Computed values

Cu on Si's site near the interface of pseudomorphic Si0.75Ge0.25 on Si(001), d = 2.0 Å from interface 1 into Si₀.₇₅Ge₀.₂₅, NN: 4 Si by HISS (remark: one site in one model; shallow levels aren't counted) → q(E_F = E_VBM), Si₀.₇₅Ge₀.₂₅ 0.00 e, thermodynamically stable charge state at E_F = E_CBM in Si₀.₇₅Ge₀.₂₅ -2 e
near-interface V_Si in a SiO₂/Si₀.₇₅Ge₀.₂₅(110) stack (Si₀.₇₅Ge₀.₂₅ strained to Si), Si₀.₇₅Ge₀.₂₅ side of interface 1, d = 0.8 Å, NN = 1 O + 3 Si by TASK (remark: one site in one model; shallow levels aren't counted; includes a wider rearrangement of the stack; a charge may be bound only by the small cell) → q(E_F = E_VBM), Si₀.₇₅Ge₀.₂₅ 0.00 e, thermodynamically stable charge state at E_F = E_CBM in Si₀.₇₅Ge₀.₂₅ -1 e